{"compound": "amorphous InGaZnO4 generated with a cooling rate of 270 K/ps", "system": "In atom (bonded to 5 O; 3.31 Å from the defect) at an O vacancy (charge +2; the missing O was bonded to 1 In, 1 Ga and 1 Zn; nearest metals Zn at 2.0 Å, In at 2.3 Å, Ga at 2.5 Å, Zn at 3.1 Å and In at 3.3 Å)", "method": "DFT-r2SCAN", "remark": "not checked against measurements; a learned potential made the glass; without the cell's charged background, about 0.2 eV higher per unit of positive charge; with the core hole its sign may differ", "initial-state chemical shift of the In 1s binding energy from its mean in the defect-free film [eV]": 0.00, "In 1s binding energy shift without final-state effects, relative to the same atom in the absence of the defect [eV]": 0.04}